{"compound": "BaMnRhAs2", "space_group": "I-4m2, tetragonal", "method": "HSE06", "calculated bandgap [eV]": 0.00}
{"compound": "LiAg2NpS4", "space_group": "P2/m, monoclinic", "method": "HSE06", "calculated bandgap [eV]": 0.16}
{"compound": "Co2Ti3W(PO4)6", "space_group": "R3, rhombohedral", "method": "HSE06", "calculated bandgap [eV]": 1.19}
{"compound": "AuGaGe", "space_group": "F-43m, cubic", "method": "HSE06", "calculated bandgap [eV]": 0.00}
{"compound": "Hf4RhAl", "space_group": "I422, tetragonal", "method": "r2SCAN", "calculated bandgap [eV]": 0.00}
{"compound": "RbSrMnCl5", "space_group": "C2/c, monoclinic", "method": "HSE06", "calculated bandgap [eV]": 5.57}
{"compound": "K2Hg2Te2Se", "space_group": "C2/m, monoclinic", "method": "HSE06", "calculated bandgap [eV]": 1.15}
{"compound": "K3In3SnS8", "space_group": "R-3m, rhombohedral", "method": "r²SCAN+rVV10", "calculated bandgap [eV]": 1.74}
{"compound": "ScFe2Ga2C", "space_group": "P4/mmm, tetragonal", "method": "r2SCAN", "calculated bandgap [eV]": 0.00}
{"compound": "YZnInTe3", "space_group": "P21/m, monoclinic", "method": "HSE06", "calculated bandgap [eV]": 1.11}
{"compound": "sodium ferrite", "space_group": "P41212, tetragonal", "method": "HSE06", "calculated bandgap [eV]": 4.54}
{"compound": "C7H9NO", "space_group": "P21/c, monoclinic", "method": "HSE06", "calculated bandgap [eV]": 4.05}